Cl on O's site in amorphous In-Ga oxide (In:Ga = 1:1), at an O site originally bonded to Ga at 1.84 Å, Ga at 1.86 Å, In at 2.08 Å by HISS (remark: a learned potential made the glass; not checked against measurements; one site in one model; a lower form exists; includes a lasting rearrangement of the glass) → Fermi level, counted upwards from the conduction band minimum, at which the ion takes two electrons and parts into a neutral O vacancy and a distant ion (charge +1) 0.31 eV
fluorine-on-oxygen substitutional defect in InGaZnO4 (amorphous, low density, 5.53 g/cm³), where the host O had one 1.85 Å bond to Ga and two bonds to Zn of 1.87 and 1.97 Å by HSE06 (relaxed in HSE06) (remark: a learned potential made the glass; not checked against measurements; one site in one model; may include the glass's own relaxation; the glass itself moved as HSE06 relaxed it) → Fermi level, counted upwards from the conduction band minimum, at which the ion takes two electrons and parts into a neutral O vacancy and a distant ion (charge +1) 0.79 eV
fluorine substituting for oxygen in amorphous indium gallium zinc oxide (In:Ga:Zn = 1:1:2), in place of an O atom that had two Zn neighbors at 1.92 and 1.95 Å and one In neighbor at 2.11 Å by hybrid DFT (HSE06) (remark: a learned potential made the glass; not checked against measurements; one site in one model) → Fermi level, counted upwards from the conduction band minimum, at which the ion takes two electrons and parts into a neutral O vacancy and a distant ion (charge +1) 0.15 eV
F on O's site in amorphous In-Ga-Zn oxide (In:Ga:Zn = 2:1:1), at an O site originally bonded to Ga at 1.86 Å, Ga at 1.88 Å, Zn at 2.10 Å, In at 2.14 Å by hybrid DFT (HSE06) (remark: a learned potential made the glass; not checked against measurements; one site in one model; includes a lasting rearrangement of the glass) → Fermi level, counted upwards from the conduction band minimum, at which the ion takes two electrons and parts into a neutral O vacancy and a distant ion (charge +1) 0.69 eV